Within DFT (LDA), a substitutional Sn impurity at the Sc site (Sn_Sc) (site 1 of 2) in monoclinic ordered Sc0.6In0.4N (space group C2/m) (1/9 substitution) (remark: doubtful: it includes the strain energy of another functional's geometry) is found to have a substitution energy of 5.88 eV.

Zr substituting for Y in YAuGe (space group Cmc21) (1 in 8) was studied in DFT-PBE, where its substitution energy equals 1.35 eV.

A substitutional B atom (B_Ge) in diamond-cubic Ge (space group Fd-3m) (1/54 substitution) was studied in DFT (LDA) (remark: doubtful), where its substitution energy equals 0.81 eV.

A substitutional Bi impurity at the Hf site (Bi_Hf) in triclinic HfZr2Se6 (space group P-1) (1/4 substitution) was studied in DFT (LDA) (remark: doubtful: it includes the strain energy of another functional's geometry), where its substitution energy equals 3.59 eV.